DFT (r2SCAN) run on Ge₃Sb₄O₁₂ (I4̄3d, No. 220) finished: elastic shear modulus = 37 GPa, Young's modulus of elasticity = 84 GPa
DFT (r2SCAN) run on Al₂OsFeTa₂ (Cmcm, No. 63) finished: elastic shear modulus = 119 GPa, Young's modulus of elasticity = 301 GPa
DFT (r2SCAN) run on TiWC2 (R3m) finished: elastic shear modulus = 233 GPa, Young's modulus of elasticity = 565 GPa
r2SCAN+rVV10 run on NbZrSr₂Rb₄O₇N (Pc, No. 7) finished: elastic shear modulus = 44 GPa, Young's modulus of elasticity = 110 GPa
DFT (r2SCAN) run on Zn8FeGa3O9N3 (P1) finished: elastic shear modulus = 49 GPa, Young's modulus of elasticity = 133 GPa
r2SCAN+rVV10 run on Os₄ErHo (P6₃mc, No. 186) finished: elastic shear modulus = 52 GPa, Young's modulus of elasticity = 145 GPa
DFT (r2SCAN) run on V₂BiYO₈ (I4̄m2, No. 119) finished: elastic shear modulus = 45 GPa, Young's modulus of elasticity = 121 GPa
r2SCAN+rVV10 run on ThNi3 (Immm) finished: elastic shear modulus = 37 GPa, Young's modulus of elasticity = 102 GPa